According to transition-state theory on optB88-vdW//r2SCAN+rVV10 (no better than guessing on published processes), the initial uptake of dicarbonyl(methylcyclopentadienyl)(nitrosyl)molybdenum after the inhibitor acetic acid (100 Pa; a full layer wherever it stays) on adsorbate-free W(110) against non-crystalline Si3N4 with 4.3 NH2 and 4.3 NH per square nanometre (precursor gas at 10 Pa) (remark: r2SCAN+rVV10 missed its lab check on sticking probabilities; first steps on ideal surfaces, not a film's selectivity; one patch of a glass that a learned potential made; the slab has a lower form; this approach missed its lab check on selectivity; uptake on Si3N4 may be too high; uptake on W(110) is rough) has a base-10 logarithm of the uptake rate on W(110) relative to Si3N4 at 150 °C of -5.2, a base-10 logarithm of the uptake rate on W(110) relative to Si3N4 at 250 °C of -4.9 and a base-10 logarithm of the uptake rate on W(110) relative to Si3N4 at 350 °C of -4.6.